Computed values

In4AlSb2As3 (space group C2, No. 5) was studied in PBE, where its density equals 5.134 g/cm³, its mean distance to the nearest neighbour equals 2.631 Å, its lattice constant a equals 13.98 Å, its lattice constant b equals 6.289 Å, its lattice constant c equals 9.891 Å and its β of the conventional cell equals 134.8 °.
The (11-20) facet of MnZnO2 (space group P-6m2, No. 187) (5.3 Å thick) was studied in WC (remark: not the ground state), where its work function equals 3.2 eV.
Within LDA (VWN), 1T-NiTe2 is found to have a density of states within about 0.4 eV of the Fermi level of 0.521 states/eV per atom.
Within r2SCAN+rVV10, the (110) surface of RhO2 (space group P42/mnm) (9.5 Å film) is found to have a density of states within about 0.2 eV of the Fermi level of 0.763 states/eV per atom.
Within PBE, the (110) surface of Fe2CoNi (space group P4/mmm) (8.1 Å film) (remark: doubtful: it includes the strain energy of another functional's geometry) is found to have a surface energy of 2.1 J/m2.
Within LDA, Lu3AlO6 (space group R-3) is found to have a mean electron mass of 0.41 m_e.
Within PBEsol, Br substituting for S in O3-type NaCrS2 (space group R-3m) (1 in 14) is found to have a substitution energy of 0.8 eV.
CsPbBr2Cl (space group P4/mmm, No. 123) was studied in r2SCAN, where its mean electron mass equals 0.23 m_e.
Within SevenNet-l3i5 (machine-learned potential), sodium substituting for magnesium (Na(Mg)) in MgIn2S4 (space group I41/amd, No. 141) (substituted fraction x = 1/4) is found to have a substitution energy of 1.1 eV.
Within PBE+D3, the neutral hydrogen interstitial (H(i)) in β-Ge3N4 (28-site supercell, μ_N at the N-rich limit) (remark: doubtful: it includes the strain energy of another functional's geometry) is found to have a defect formation energy of 1.6 eV.
Within PBEsol, SnGe4Te5 (space group Cm) (remark: doubtful: it includes the strain energy of another functional's geometry) is found to have an energy of formation of -0.1 eV/atom.
Within PBE+D3(BJ), In4Sb4SeSTe10 (space group P1) is found to have an energy of formation of -0.2 eV/atom.